[ωB97M-V/SMD//B3LYP-D4 with no outer waters] [Cr(C6H4O2)(OH)(H2O)3] species in an aqueous medium, octahedral, quartet, ligand bound by 2 phenolic O; ligand, in any protonation state: catecholate: HOMO energy = -7.372 eV, lowest unoccupied molecular orbital (LUMO) energy (state may be diffuse) = 0.590 eV, Gibbs energy of solvation in a continuum solvent = -203.4 kJ/mol, dipole moment = 15.17 D